Computed values

Cs2HgBiF6 [#225] by optB88-vdW → DOS at EF 0.357 states/eV per atom
ZrMn [#65], using the NbMn cell parameters by GGA-PBE → DOS at EF 1.141 states/eV per atom, average vF 4.320 10⁵ m/s, largest on-site spin moment 0.000 Bohr magnetons